First-principles data

DFT-PBEsol run on chalcopyrite CdSnAs₂ in No. 122, tellurium substitutional on tin, 1 in 8 finished: calculated ε(lowest unoccupied) − ε(highest occupied) = 0.000 eV